Within LDA, Cs2NaInBr3Cl3 (#42) is found to have a volume of 29.7 Å³/atom.
Within PET-OMat-S (machine-learned potential), Sn2Te2SeS (Pm) is found to have a volume of 31.6 Å³/atom.
Within PBEsol, CsCl-type cobalt monosilicide (+1% uniaxial strain along [001]) is found to have a volume of 10.4 Å³/atom.
MgCu2In (#123) was studied in PBEsol, where its volume equals 15.6 Å³/atom.
Within vdW-DF-cx, TaWS4 (#187) is found to have a volume of 18.2 Å³/atom.
SrBa2Br5Cl (#8) was studied in PBEsol, where its volume equals 34.3 Å³/atom.
Within PBEsol, FeNiPt8 (#10) is found to have a volume of 14.4 Å³/atom.
ScAlN2 (#10) was studied in AM05, where its volume equals 9.8 Å³/atom.